{"formula": "tetragonal CoNi3Al2 intermetallic", "sg": "P4mm", "xc": "DFT (PBEsol)", "V/N [Å^3/atom]": 11.2}
{"formula": "Co3Zn4", "sg": "R-3m", "case": "on the lattice of Ir3Zn4", "xc": "PBEsol+SOC", "maximum magnitude of the site-projected orbital moment [Bohr magnetons]": 0.109}
{"formula": "orthorhombic FeCo6Ni2 intermetallic", "sg": "Immm", "xc": "DFT (r2SCAN)", "maximum local spin moment [Bohr magnetons]": 2.886}
{"formula": "orthorhombic RbMgInTe2 (rubidium magnesium indium telluride)", "sg": "Cmme", "xc": "hybrid DFT (HSE06)", "remark": "doubtful: it includes the strain energy of another functional's geometry", "ΔH_f [eV atom⁻¹]": -0.73}
{"formula": "hexagonal YBr3 (yttrium(III) bromide)", "sg": "P63/m", "xc": "PBEsol+SOC", "theoretical band-gap energy [eV]": 2.72}
{"formula": "tetragonal InB3P4", "sg": "P-4m2", "xc": "DFT (r2SCAN)", "V/N [Å^3/atom]": 14.5}
{"formula": "Se2S", "sg": "C2", "xc": "BLYP+D3", "m_e* [mₑ]": 0.23}
{"formula": "rhombohedral Ti2CoRuSi2 (titanium cobalt ruthenium silicide)", "sg": "R3m", "xc": "SevenNet-0 (machine-learned potential)", "remark": "doubtful: it relaxed to a cell whose proportions differ from the given one's by over 8%", "ΔH_f [eV atom⁻¹]": -0.62}